Simulation summary

intermetallic Y$_{2}$NiZn (Fm-3m), (110) surface, thickness t = 9.7 Å; LDA; computed electronic band gap 0.00 eV
intermetallic Y$_{8}$CuAu$_{5}$Zn$_{2}$ (I4/mmm); HSE06; computed electronic band gap 0.00 eV
ilmenite-type NaMnCl$_{3}$; HSE03; computed electronic band gap 4.95 eV
SrCaMgAsSb (Cmc21); PBEsol; computed electronic band gap 0.91 eV